compound & space group & system & method & remark & result \\
\hline
tetragonal ScZrAuZn & P4mm, no. 99 & - & WC & - & DOS near E$_{F}$ (about ±0.2 eV) 0.986 states/eV per atom; average v$_{F}$ 2.343 10⁵ m/s \\
MgSe2 & R-3m & +3.6% biaxial strain in the (0001) plane, other dimensions held & PBEsol & - & DOS near E$_{F}$ (about ±0.2 eV) 0.107 states/eV per atom; E(ε) − E(0) 18.97 meV/atom; average in-plane stress (tensile positive) 3.188 GPa \\
orthorhombic Ga$_{5}$N$_{3}$PAs & Imm2, no. 44 & - & HLE17 & - & DOS near E$_{F}$ (about ±0.2 eV) 0.055 states/eV per atom \\
rhombohedral SnIn$_{2}$S$_{2}$Te$_{2}$ & R3m, no. 160 & - & optB88-vdW & - & DOS near E$_{F}$ (about ±0.2 eV) 0.308 states/eV per atom \\
tetragonal LaAgMgAl$_{4}$ & P4/mmm, no. 123 & at the lattice parameters of LaAgMgIn$_{4}$ & LDA & - & DOS near E$_{F}$ (about ±0.2 eV) 0.457 states/eV per atom \\
tetragonal Au$_{3}$ZnGa$_{2}$ & P4/mmm, no. 123 & at the lattice parameters of Ir$_{3}$ZnGa$_{2}$ & r2SCAN & - & DOS near E$_{F}$ (about ±0.2 eV) 0.194 states/eV per atom; intraband plasma frequency ω$_{p}$ (isotropic average) 8.079 eV; basal-plane Drude plasma energy ħω_p 8.152 eV; ω$_{p}$ ∥ c 7.932 eV; orientation-averaged ρλ product 10.59 10⁻¹⁶ Ω m²; (ρλ)_ab 10.30 10⁻¹⁶ Ω m² \\
Rb2CdF6 & Fm-3m & - & MGGAC & doubtful: a missing or small moment may come from starting with too little spin, or none & DOS near E$_{F}$ (about ±0.2 eV) 0.992 states/eV per atom \\
tetragonal Au$_{2}$AgZn & P4/mmm, no. 123 & - & HISS & - & DOS near E$_{F}$ (about ±0.2 eV) 0.234 states/eV per atom; average v$_{F}$ 11.72 10⁵ m/s \\
tetragonal Sc$_{2}$PdAg & P4/mmm, no. 123 & - & WC & - & DOS near E$_{F}$ (about ±0.2 eV) 0.857 states/eV per atom; average v$_{F}$ 4.467 10⁵ m/s \\
tetragonal WRuAg$_{2}$ & I$\bar{4}$m2, no. 119 & - & HSE06 & - & DOS near E$_{F}$ (about ±0.2 eV) 0.394 states/eV per atom; average v$_{F}$ 3.512 10⁵ m/s \\
tetragonal RePt$_{8}$ & I4/mmm, no. 139 & - & r2SCAN+rVV10 & - & DOS near E$_{F}$ (about ±0.2 eV) 1.184 states/eV per atom \\
trigonal YScAu$_{2}$Ga$_{2}$ & P$\bar{3}$m1, no. 164 & at the lattice parameters of YScCu$_{2}$Ga$_{2}$ & HSE06 & - & DOS near E$_{F}$ (about ±0.2 eV) 0.261 states/eV per atom \\
Ti2PdAg & Fm-3m & on the lattice of Sc2PdAg & PBEsol+SOC & - & DOS near E$_{F}$ (about ±0.2 eV) 1.550 states/eV per atom; largest atomic spin magnetic moment 0.671 Bohr magnetons; largest magnitude of the atomic orbital moment μ$_{L}$ 0.002 Bohr magnetons \\
orthorhombic SnCSi & Imm2, no. 44 & +1.2% (001) biaxial strain & LDA & - & DOS near E$_{F}$ (about ±0.2 eV) 0.175 states/eV per atom; E(ε) − E(0) 2.797 meV/atom; average in-plane stress (tensile positive) 2.173 GPa \\
TiNiCuAl & P-6m2 & on the lattice of ZrNiCuAl & optB88-vdW & - & DOS near E$_{F}$ (about ±0.2 eV) 0.772 states/eV per atom \\
tetragonal Mg$_{2}$Ga & P4/nmm, no. 129 & at the lattice parameters of Mg$_{2}$Si & WC & - & DOS near E$_{F}$ (about ±0.2 eV) 0.375 states/eV per atom \\
tetragonal Fe$_{4}$Al$_{3}$ & I4/mmm, no. 139 & +4.5% [001] uniaxial strain, lateral dimensions fixed & LDA & - & DOS near E$_{F}$ (about ±0.2 eV) 0.728 states/eV per atom; near-E$_{F}$ spin polarization -17.71 %; largest atomic spin magnetic moment 2.116 Bohr magnetons \\
tetragonal LaIr$_{2}$In$_{2}$ & I4/mmm, no. 139 & - & r2SCAN & - & DOS near E$_{F}$ (about ±0.2 eV) 0.498 states/eV per atom; intraband plasma frequency ω$_{p}$ (isotropic average) 4.033 eV; basal-plane Drude plasma energy ħω_p 3.364 eV; ω$_{p}$ ∥ c 5.116 eV; orientation-averaged ρλ product 18.03 10⁻¹⁶ Ω m²; (ρλ)_ab 23.81 10⁻¹⁶ Ω m² \\
tetragonal WRu$_{2}$Ni & P4/mmm, no. 123 & - & WC & - & DOS near E$_{F}$ (about ±0.2 eV) 0.601 states/eV per atom; average v$_{F}$ 4.524 10⁵ m/s \\
cubic Pb$_{3}$InO & Pm$\bar{3}$m, no. 221 & - & v2-sregTM & - & DOS near E$_{F}$ (about ±0.2 eV) 0.335 states/eV per atom \\
Ta2Nb2CN & Pm & - & PBEsol & - & DOS near E$_{F}$ (about ±0.2 eV) 0.391 states/eV per atom; VRH shear modulus G 134.8 GPa; modulus of elasticity (Hill average) 345.3 GPa; intraband plasma frequency ω$_{p}$ (isotropic average) 5.023 eV; orientation-averaged ρλ product 11.73 10⁻¹⁶ Ω m²; Poisson's ratio (Voigt–Reuss–Hill average) 0.280 \\
tetragonal AuPd$_{2}$In & P4/mmm, no. 123 & - & LAK & - & DOS near E$_{F}$ (about ±0.2 eV) 0.182 states/eV per atom; average v$_{F}$ 6.498 10⁵ m/s \\
cubic MgIrAgAl & F$\bar{4}$3m, no. 216 & - & MS2 & - & DOS near E$_{F}$ (about ±0.2 eV) 0.349 states/eV per atom; average v$_{F}$ 8.534 10⁵ m/s \\
tetragonal ZnNiP & I4/mmm, no. 139 & at the lattice parameters of MgNiP & PBEsol & - & DOS near E$_{F}$ (about ±0.2 eV) 0.394 states/eV per atom; intraband plasma frequency ω$_{p}$ (isotropic average) 4.245 eV; basal-plane Drude plasma energy ħω_p 4.474 eV; ω$_{p}$ ∥ c 3.746 eV; orientation-averaged ρλ product 15.72 10⁻¹⁶ Ω m²; (ρλ)_ab 14.28 10⁻¹⁶ Ω m² \\
hexagonal ZnAg$_{6}$Al & P$\bar{6}$m2, no. 187 & at the lattice parameters of MgAg$_{6}$Al & PBEsol & - & DOS near E$_{F}$ (about ±0.2 eV) 0.316 states/eV per atom \\
monoclinic SrPdIn & C2/m, no. 12 & - & SG4 & - & DOS near E$_{F}$ (about ±0.2 eV) 0.593 states/eV per atom \\
TiWNi2Zn2 & P-3m1 & - & WC & - & DOS near E$_{F}$ (about ±0.2 eV) 0.434 states/eV per atom \\
tetragonal TiCo$_{2}$Al$_{2}$ & I4/mmm, no. 139 & at 2 GPa & r2SCAN & - & DOS near E$_{F}$ (about ±0.2 eV) 0.695 states/eV per atom; near-E$_{F}$ spin polarization -47.06 %; largest atomic spin magnetic moment 1.693 Bohr magnetons \\
cubic HgS & Fm$\bar{3}$m, no. 225 & at the lattice parameters of PbS & HISS & - & DOS near E$_{F}$ (about ±0.2 eV) 0.407 states/eV per atom; average v$_{F}$ 3.612 10⁵ m/s \\
tetragonal Fe$_{2}$CoMn$_{2}$Ni & P4mm, no. 99 & - & HSE06 & doubtful: it relaxed to a cell whose proportions differ from the given one's by over 8% & DOS near E$_{F}$ (about ±0.2 eV) 0.436 states/eV per atom; near-E$_{F}$ spin polarization -44.60 %; largest atomic spin magnetic moment 3.994 Bohr magnetons \\
tetragonal La$_{3}$AuCu$_{2}$ & P4/mmm, no. 123 & - & vdW-DF2 & doubtful & DOS near E$_{F}$ (about ±0.2 eV) 0.996 states/eV per atom \\
cubic AgNi & Pm$\bar{3}$m, no. 221 & - & PBEsol & - & DOS near E$_{F}$ (about ±0.2 eV) 1.654 states/eV per atom; average v$_{F}$ 1.936 10⁵ m/s; near-E$_{F}$ spin polarization -49.04 %; VRH shear modulus G 33.19 GPa; modulus of elasticity (Hill average) 93.10 GPa; elastic constant C$_{11}$ 161.2 GPa \\